Calculated properties

Crystal	Symmetry	Method	Largest local moment [μ_B]	net magnetization [T]	Magnitude of the spin polarization at the Fermi level [%]	Energetic preference for ferromagnetism over the lowest-lying alternative ordering [meV per magnetic atom]
Mn<sub>2</sub>IrAl	Pnma	DFT-r2SCAN	3.66	0.05	8	-112